Simulation summary

We ran hybrid DFT (HSE06) on Y3Mn2Ni7 [#12] and found that its density of states within about 0.4 eV of the Fermi level is 0.388 states/eV per atom, its spin polarisation near the Fermi level is -18.74 % and its largest spin moment on one atom is 3.826 μB.
We ran DFT (PBEsol) on Al_Co in TiMnCo4 [#216] (substituted fraction x = 1/16) and found that its density of states within about 0.4 eV of the Fermi level is 1.125 states/eV per atom, its spin polarisation near the Fermi level is -42.35 %, its net spin moment of the cell is 29.35 μB and its largest spin moment on one atom is 3.329 μB.
We ran r²SCAN+SOC on Cr2Pd4AgAu [#139] and found that its density of states within about 0.4 eV of the Fermi level is 0.766 states/eV per atom, its largest spin moment on one atom is 3.659 μB and its largest orbital moment on one atom, in size is 0.021 μB.
We ran r²SCAN+rVV10 on Ni_Pt in TaPtCuZn [#216] (substituted fraction x = 1/8) and found that its density of states within about 0.4 eV of the Fermi level is 0.369 states/eV per atom.
When a neutral Nb-on-Au antisite in Nb4AuZnC2 [P-6m2] (32-atom cell) is calculated with hybrid DFT (HSE06), the density of states within about 0.4 eV of the Fermi level is 0.442 states/eV per atom.
We ran r²SCAN+rVV10 on CrCo3 [#123] and found that its density of states within about 0.4 eV of the Fermi level is 0.908 states/eV per atom, its spin polarisation near the Fermi level is -25.01 % and its largest spin moment on one atom is 1.933 μB.
We ran HISS on Fe3PtNi4 [#166] (remark: doubtful: the cells may be in different spin or electronic states, so their differences needn't come from the stated change) and found that its density of states within about 0.4 eV of the Fermi level is 0.281 states/eV per atom, its spin polarisation near the Fermi level is -45.03 % and its largest spin moment on one atom is 3.352 μB.
When FrCrN2 [Fd-3m] is calculated with optB88-vdW, the density of states within about 0.4 eV of the Fermi level is 0.427 states/eV per atom.
We ran DFT (r2SCAN) on Ge_Si (site 1 of 2) in Pt2Si [#189] (Ge doping level: 16.7%) (remark: doubtful: the cells may differ in a second way, such as a distortion that only some of them made, so their differences needn't come from the stated change) and found that its density of states within about 0.4 eV of the Fermi level is 0.197 states/eV per atom.
We ran hybrid DFT (HSE06) on Zr_Nb in Ti2NbMo5 [#139] (substituted fraction x = 1/4) and found that its density of states within about 0.4 eV of the Fermi level is 0.883 states/eV per atom.
When a neutral Tb-on-Ru antisite in TbRuGa3 [Pm-3m] (30-atom cell) is calculated with DFT (r2SCAN), the density of states within about 0.4 eV of the Fermi level is 0.518 states/eV per atom, the spin polarisation near the Fermi level is -27.86 %, the net spin moment of the cell is 42.85 μB and the largest spin moment on one atom is 6.108 μB.
We ran DFT (PBEsol) on Si_In in L12 Ag3In (substituted fraction x = 1/8) (remark: doubtful) and found that its density of states within about 0.4 eV of the Fermi level is 0.318 states/eV per atom.